| compound | theory | remark | bond dissociation energy (BDE) at 0 K [eV] |
|---|---|---|---|
| reaction Ge(SiH₃)(g) → Ge(g) + SiH₃(g) | ωB97M-V//ωB97X-D3(BJ) | not checked against measurements; an atom's spin-orbit lowering may be too small | 2.36 |
| splitting of a free VOBr₂ molecule into neutral VOBr and Br fragments | r2SCAN-D4//ωB97X-D3(BJ) | not checked against measurements | 3.89 |